Simulation summary

At the SCAN level, Sc3Al2InN6 in Cm, no. 8 (remark: doubtful: it includes the strain energy of another functional's geometry) shows an energy of mixing from Sc5InN6 and Al5InN6 in the C2/m structure of 66.17 meV/atom.